Zr6ReBi2 (P-62m) | DFT-PBEsol | density 9.62 g/cm³ | energy above competing phases -1 meV/atom | states at Fermi level 1.11 per eV per atom
Sm₂Dy₃Ge₄ (P2₁/c) | DFT (r2SCAN) | density 8.12 g/cm³ | energy above competing phases -9 meV/atom | states at Fermi level 0.44 per eV per atom
Rb₃AuSn₄ (Pmmn) | r2SCAN+rVV10 | density 5.01 g/cm³ | energy above competing phases -31 meV/atom | cohesive energy 2.87 eV/atom
DyNiAl (P-62m) | DFT (r2SCAN) | density 7.72 g/cm³ | energy above competing phases 7 meV/atom | states at Fermi level 0.78 per eV per atom
Ba₆AgO₂ (C2/c) | hybrid DFT (HSE06) | density 3.77 g/cm³ | energy above competing phases 57 meV/atom
Nd₂ZnSi₃ (P6/mmm) | DFT (r2SCAN) | density 5.90 g/cm³ | energy above competing phases 18 meV/atom | states at Fermi level 0.24 per eV per atom
TiTa₂Nb₂ (C2/m) | DFT (r2SCAN) | density 11.09 g/cm³ | energy above competing phases 29 meV/atom | cohesive energy 6.67 eV/atom | states at Fermi level 1.55 per eV per atom
In₅Se₅Cl (P2₁/m) | r2SCAN+rVV10 | density 5.74 g/cm³ | energy above competing phases 16 meV/atom | cohesive energy 3.28 eV/atom
BaAl₂Ge₂ (Pnma) | r2SCAN+rVV10 | density 4.69 g/cm³ | energy above competing phases -120 meV/atom | cohesive energy 4.07 eV/atom | states at Fermi level 0.06 per eV per atom
Li₄Ti₅V₃O₁₆ (P2/m) | r2SCAN+U | density 3.81 g/cm³ | energy above competing phases 3 meV/atom
Ca₄LaTe₅ (I4/mmm) | DFT-PBEsol | density 4.95 g/cm³ | energy above competing phases 16 meV/atom | states at Fermi level 0.20 per eV per atom
Cr₂Mn₃Ga (P-3m1) | DFT (r2SCAN) | density 6.53 g/cm³ | energy above competing phases 27 meV/atom | cohesive energy 3.34 eV/atom | states at Fermi level 0.60 per eV per atom
Nb₄N₅ (I4/m) | DFT (r2SCAN) | density 7.24 g/cm³ | energy above competing phases 26 meV/atom | cohesive energy 6.75 eV/atom | states at Fermi level 0.20 per eV per atom
CaZn₂P₂ (P-3m1) | r2SCAN+rVV10 | density 4.11 g/cm³ | energy above competing phases -105 meV/atom | cohesive energy 3.38 eV/atom
MgCoGe₂O₆ (C2/c) | r2SCAN+U | density 4.91 g/cm³ | energy above competing phases 8 meV/atom
BaCaMgAs₂ (Cmc2₁) | r2SCAN+rVV10 | density 4.18 g/cm³ | energy above competing phases -34 meV/atom | cohesive energy 3.79 eV/atom